With r²SCAN, we obtain for a neutral Cd-on-In antisite in CdIn2SiAs4 [I-42m] (32-atom cell, from the pure elements) a ΔE_f of 1.01 eV.
Calculations on a (100)-oriented Ti5WZn2 surface [I4/mmm, No. 139] (11.3 Å film) with BLYP yield a N(E) within ~0.2 eV of E_F of 1.480 states/eV per atom.
Calculations on the neutral V(S) defect (next to 1 Sn and 2 Ta) in S4Se2Sn2Ta [C2/m, No. 12] (27-atom cell, from the pure elements) with HSE06+D3(BJ) (remark: doubtful: it includes the strain energy of another functional's geometry) yield a ΔE_f of 2.23 eV.
With HSE06, we obtain for a (001)-oriented AuPd2Zr2 surface [Cmcm, No. 63] (7.3 Å film) a N(E) within ~0.2 eV of E_F of 0.487 states/eV per atom.
With PBEsol, we obtain for a (110)-oriented rubidium aluminate surface [I-42d, No. 122] (11.9 Å film) a calculated min. direct gap of 2.999 eV.
Calculations on a (001)-oriented surface of ferberite (iron(II) tungstate) (7.4 Å film) with BEEF-vdW yield a CBM depth below vacuum of 5.93 eV.
With PBEsol, we obtain for a (11-20)-oriented AgCoCu5 surface [R3m, No. 160] (3.9 Å film) a magnetization M of 0.25 μB per atom.
With PBEsol, we obtain for a (11-20)-oriented AlCNNb surface [P3m1, No. 156] (9.7 Å film) a vacuum work function of 3.74 eV.
With HSE06, we obtain for the (110) surface of OsRuP4 [P2/m] (5.0 Å film) an ionization energy of 4.99 eV.
With r²SCAN, we obtain for Ge4PdPt [R-3m, No. 166] a N(E) within ~0.4 eV of E_F of 0.368 states/eV per atom.
With r²SCAN, we obtain for a (110)-oriented ordered Ta0.2Nb0.8Ru surface [P4/m, No. 83] (10.1 Å film) a N(E) within ~0.2 eV of E_F of 0.725 states/eV per atom.
With r²SCAN, we obtain for F18Li6Si2Sn [P3, No. 143] an electron effective mass of 1.56 m0.
Calculations on a (101)-oriented trirutile lithium hexafluorogermanate surface (8.1 Å film) with N12 yield an ionization energy of 9.09 eV.
With HSE06, we obtain for the Ag(Au) defect in AuBa2 [P-3m1, No. 164] (1 in 9) a N(E) within ~0.4 eV of E_F of 0.732 states/eV per atom.
With PBEsol, we obtain for the Fe(V) defect in MoRuV [P4/nmm, No. 129] (1 in 8) a N(E) within ~0.4 eV of E_F of 0.822 states/eV per atom, an electron spin polarization in an energy window around E_F of 1.45 %, a total spin magnetic moment of the cell of 2.811 μ_B and a maximum local spin moment of 2.223 μ_B.
Calculations on a (100)-oriented Cl6K2LiSc surface [I4/m, No. 87] (13.8 Å film) with MS0 yield a CBM depth below vacuum of 3.19 eV.
With HSE06, we obtain for the N(O) defect in cadmium(II) oxide [I4/mcm, No. 140] (1 in 16) a calculated largest gap near E_F of 0.653 eV and a calculated HOMO-LUMO gap of 0.000 eV. As measured, undoped CdO (Fm-3m) has an optical gap of 2.3 eV.
Calculations on the C(B) defect in B2Co2Hf [I4/mmm, No. 139] (1 in 10) with r2SCAN+SOC yield a N(E) within ~0.4 eV of E_F of 0.385 states/eV per atom.
With r²SCAN, we obtain for the Cd(Pd) defect in AgLa2PdSb4 [P-4m2, No. 115] (1 in 4) a substitution energy of 0.22 eV.
With LDA, we obtain for BiS9SbSi3 [P63, No. 173] (remark: doubtful: it includes the strain energy of another functional's geometry) a formation enthalpy of -0.49 eV/atom.
Calculations on SrRu2GeAs [I4mm] with r²SCAN yield a lattice constant a of 4.253 Å and a length of lattice vector c of 10.62 Å.
With HSE06, we obtain for the Cd(In) defect (site 1 of 2) in InO3Sc [R3, No. 146] (1 in 8) a calculated largest gap near E_F of 3.782 eV, a calculated HOMO-LUMO gap of 0.000 eV, a total spin magnetic moment of the cell of 1 μ_B and a maximum local spin moment of 0.152 μ_B.
With SevenNet-0 (machine-learned potential), we obtain for the neutral Pd(Sb) defect (5-fold site) in BiLa2Pd4Sb3 [P-4m2, No. 115] (30-atom cell, from the pure elements) a ΔE_f of 1.69 eV.
Calculations on Co3FeMnNi2Pt [P2/m, No. 10] with r2SCAN+rVV10 (remark: doubtful: it includes the strain energy of another functional's geometry) yield a formation enthalpy of -0.16 eV/atom.
Calculations on the neutral V(Rh) defect in RhSc2Zn [Fm-3m, No. 225] (32-atom cell, from the pure elements) with optB88-vdW yield a ΔE_f of 2.78 eV.
With MACE-MPA-0 (machine-learned potential), we obtain for GeNiPd [P-62m, No. 189] an incompressibility of 155 GPa.
With MACE-MPA-0 (machine-learned potential), we obtain for the neutral V(Cu) defect (next to 5 Ag and 7 Cu) in Ag3Cu4 [P1, No. 1] (35-atom cell, Cu-rich) a ΔE_f of 0.76 eV.
With r²SCAN, we obtain for the neutral V(Fe) defect (site 1 of 2) in 6H-BaFeO3 (30-atom cell) a N(E) within ~0.4 eV of E_F of 0.382 states/eV per atom, an electron spin polarization in an energy window around E_F of 20.52 %, a total spin magnetic moment of the cell of 16.27 μ_B and a maximum local spin moment of 3.701 μ_B.
With mBEEF, we obtain for a (001)-oriented lead sesquioxide surface [Pnma, No. 62] (8.8 Å film) an ionization energy of 5.35 eV.
Calculations on a 2D slab of Cl2HLa [R3m, No. 160] (2 layers) with HISS+SOC yield a calculated band gap E_g of 6.38 eV.
Calculations on the (11-20) surface of SrMnTeO6 [P312] (5.1 Å film) with r2SCAN+rVV10 yield an ionization energy of 6.44 eV.
Calculations on Ti3Pd3SiGe2 [P-62m] with PET-MAD-S 1.6 (machine-learned potential) yield a Debye temperature derived from elastic moduli of 417.7 K.